When an isolated sheet of PbSb2Te4 is calculated with MS2, the ionization energy is 5.08 eV.

When the (11-20) surface of GaAlNAs (R3m) (3.6 Å film) is calculated with PBE+D3, the ionization energy is 5.65 eV.

When CdHgSSe(11-20) surface (P3m1) (thickness t = 8.6 Å) is calculated with PBE, the ionization energy is 5.75 eV.

We ran vdW-DF-C09 on an isolated sheet of ZrSSe (P3m1) (3-layer stack) (remark: doubtful) and found that its ionization energy is 5.52 eV.

When an isolated sheet of ordered Mg0.5Zn0.5Cl2 (P2/m) (2-layer stack) is calculated with r2SCAN+D3(BJ), the ionization energy is 8.28 eV.

We ran LDA on A-type Sc2O3(0001) surface (thickness t = 5.5 Å) and found that its ionization energy is 7.52 eV.

When Al4PAs2Sb(11-20) surface (R3m) (thickness t = 8.2 Å) is calculated with revTPSS, the ionization energy is 5.24 eV.

When ordered CdS0.6Se0.4(11-20) surface (R3m) (thickness t = 6.3 Å) is calculated with PBE, the ionization energy is 5.77 eV.

When Na3PN2O6(010) surface (Imm2) (thickness t = 5.2 Å) is calculated with r²SCAN, the ionization energy is 5.38 eV.

We ran r2SCAN+rVV10 on the (110) surface of beta-HgS (F-43m) (8.3 Å film) and found that its ionization energy is 5.79 eV. In experiments on HgS (phase not stated), the ionisation energy is 5.9 eV (photoelectric threshold).

When BaCd2P2(11-20) surface (P-3m1) (thickness t = 4.5 Å) is calculated with HSE06@PBE, the ionization energy is 4.34 eV.

When monoclinic ZrO2(010) surface (P21/c) (thickness t = 10.5 Å) is calculated with PBE, the ionization energy is 3.65 eV.